{"compound": "aqueous-phase oxidation by peroxyacetic acid of the Si-Si bond in silicon modeled as a SiH₂(OH)-SiH(SiH₃)₂ cluster", "system": "3 additional explicit water molecules, 1 M etchant, stepwise oxidation", "method": "ωB97M-V/SMD//B3LYP-D4", "remark": "this method missed its lab check", "E_elec(RC) rel. to isolated reactants [kJ/mol]": -39.2, "electronic energy of TS1 (Si–O bond formation and H transfer) relative to the separated reactants [kJ/mol]": 4.2, "electronic energy of INT1 (adduct) relative to the isolated reactants [kJ/mol]": -3.1, "ΔE_elec of the H-transfer transition state TS2 vs. separated reactants [kJ/mol]": 11.1, "ΔE_elec of INT2 (adduct) vs. separated reactants [kJ/mol]": -31.6, "electronic energy of the third transition state relative to the separated reactants (Si-O forms, Si-Si breaks, O-O breaks and 2 H transfers) [kJ/mol]": 27.4}
{"compound": "H2 adsorbed on Si-terminated tetragonal MoSi2(112) precovered with 3.2 CH per nm²", "system": "slab area 1.24 × 10⁻¹⁴ cm² per cell", "method": "r2SCAN+rVV10//rev-vdW-DF2", "remark": "the same calculation in rev-vdW-DF2 missed its lab check on clean surfaces", "E_ads (negative if bound) [eV]": -0.08, "coverage-induced change in adsorption energy from the clean surface (positive if weaker) [eV]": -0.02}
{"compound": "α-Al2O3", "space_group": "R-3c", "system": "interstitial H next to interstitial H, charge 0, atom: O with 4 Al at 1.87 to 2.01 Å, 1.8 Å from the defect", "method": "r2SCAN ΔSCF", "remark": "such values missed their lab check", "O 1s core-level shift (CLS) referenced to the ideal bulk crystal [eV]": -0.07, "O 1s BE shift due to initial-state effects, relative to the perfect lattice [eV]": 0.06, "final-state contribution to the O 1s core-level shift relative to the perfect crystal [eV]": -0.13}
{"compound": "Ag", "space_group": "Fm3̄m", "system": "freestanding 2.37-nm-thick (111)-oriented thin film, 10 ML, T = 300 K, I ∥ [12̄1]", "method": "PBEsol + non-self-consistent spin-orbit coupling on rescaled r2SCAN geometries", "remark": "not checked against measurements", "ballistic Landauer conductance per width [G₀/nm]": 25.9, "area-normalized ballistic conductance [×10¹⁵ S/m²]": 0.856, "ballistic conductance per area normalized to the bulk value": 0.967, "bulk-normalized conductivity (CRTA, same τ as bulk)": 0.944}